Calculated properties

a-SiO₂ with an OH site density of 4.1 sites/nm², reaction [C4H9O3P]H* + Hf(MeCp)2Me(OMe) → [C4H9O3P]Hf(MeCp)2(OMe)* + CH4 (Hf(MeCp)2Me(OMe) = methoxo(methyl)bis(methylcyclopentadienyl)hafnium) at a full inhibitor layer of butylphosphonic acid (bound by BuPO3H2 + OH* → PC4H10O3* + H2O; 3.4 per nm²), less one molecule per cell,, A = 1.45 nm², P = 10 Pa
functional: transition-state theory on ωB97M-V//r2SCAN+rVV10
remark: not checked against measurements; from a constrained structure, not a true saddle; one patch of a glass that a learned potential made; the slab has a lower form; the true top may be higher; with estimated vibrations
common logarithm of the net per-site reaction rate in s⁻¹ at 150 °C, competition from other reactions ignored: 1.4
common logarithm of the net per-site reaction rate in s⁻¹ at 250 °C, competition from other reactions ignored: 0.4
common logarithm of the net per-site reaction rate in s⁻¹ at 350 °C, competition from other reactions ignored: -0.2